[LC-ωPBE-D3(BJ)/SMD//B3LYP-D4] aqueous cleavage of the B-N bond of B(OH)2-NHBH2 (a cluster model of boron nitride) by OH⁻, 1 M etchant, 3 more waters treated explicitly, associative channel (remark: this method missed its lab check): Gibbs free energy of the reactant complex relative to the separated reactants at 25 °C = 12.1 kJ/mol, activation free energy ΔG‡ from the isolated reactants to TS1 at 25 °C (H transfer with formation of the B-O bond) = 50.6 kJ/mol, ΔG of the adduct intermediate with respect to the separate reactants at 25 °C = -1.9 kJ/mol, relative Gibbs energy of TS2 (B-N cleavage and H transfer, 25 °C, separated reactants = 0) = 75.8 kJ/mol, ΔG of the product complex vs. separated reactants (25 °C) = -30.2 kJ/mol
[HSE] 3R-MoS2 (R3m), As on Mo's site, with the pure elements as reservoirs (remark: a hybrid suits this metal reservoir poorly; not checked against measurements): ΔHf (EF = E_VBM + Eg/2) = 5.48 eV, ground-state defect charge for EF − EV = Eg/2 = -1 e, formation energy E_f of the defect with charge 0 for a Fermi level at the top of the valence band = 6.01 eV, formation energy E_f of the defect with charge -1 for a Fermi level at the top of the valence band = 6.15 eV, formation energy E_f of the defect with charge -2 for a Fermi level at the top of the valence band = 7.46 eV